First-principles data

rev-vdW-DF2 predicts that BaHCl [P4/nmm] has a total magnetic moment per atom of 0.00 μB per atom.
vdW-DF3-opt2 gives BiTeBr [P3m1] a total magnetic moment per atom of 0.00 μB per atom.
PBEsol predicts that Rh3Pt4Cu2 [P-3m1] has a total magnetic moment per atom of 0.00 μB per atom.
r²SCAN gives SnLaH [P4/nmm] a total magnetic moment per atom of 0.00 μB per atom.
r²SCAN predicts that Ti4Li2N5 [P-3m1] has a total magnetic moment per atom of 0.00 μB per atom.
r²SCAN predicts that Li4FeSb2 [P4222] has a total magnetic moment per atom of 0.00 μB per atom.
r²SCAN+rVV10 predicts that BaNaAs [P-62m] has a total magnetic moment per atom of 0.00 μB per atom.
r²SCAN predicts that RhRu2TcB6 [P-6m2] has a total magnetic moment per atom of 0.00 μB per atom.
HSE06 predicts that SnSrO3 [Imma] has a total magnetic moment per atom of 0.00 μB per atom.
r²SCAN predicts that Hf3SrS6 [C2/m] has a total magnetic moment per atom of 0.00 μB per atom.
r²SCAN predicts that NbSr2N3 [Cmc21] has a total magnetic moment per atom of 0.00 μB per atom.
PBEsol predicts that InPdY2 [Fm-3m] has a total magnetic moment per atom of 0.00 μB per atom.
BEEF-vdW predicts that NaRbH3 [Pm-3m] has a total magnetic moment per atom of 0.20 μB per atom.
r²SCAN+rVV10 predicts that K3OCl [Pnma] has a total magnetic moment per atom of 0.00 μB per atom.
r²SCAN predicts that Nb3ZnNaO9 [P3c1] has a total magnetic moment per atom of 0.00 μB per atom.
PBEsol predicts that AlV3C [Pm-3m] (remark: the magnetic order is undecided) has a total magnetic moment per atom of 0.00 μB per atom.
r²SCAN+rVV10 predicts that NbGeAs [P4/nmm] has a total magnetic moment per atom of 0.00 μB per atom.
PBEsol predicts that SnPdMgLi [F-43m] has a total magnetic moment per atom of 0.00 μB per atom.
HSE06 gives AgNaSe [P4/nmm] a total magnetic moment per atom of 0.00 μB per atom.
r²SCAN gives Ba3K3AsP2 [P-62m] a total magnetic moment per atom of 0.00 μB per atom.
HSE06 gives Ta2CaNa2O7 [I4/mmm] a total magnetic moment per atom of 0.00 μB per atom.
r²SCAN predicts that BiAgO3 [R-3c] has a total magnetic moment per atom of 0.00 μB per atom.
r²SCAN+rVV10 gives BaSeS [C2] a total magnetic moment per atom of 0.00 μB per atom.
r²SCAN+rVV10 gives Y2C2S [C2/m] a total magnetic moment per atom of 0.00 μB per atom.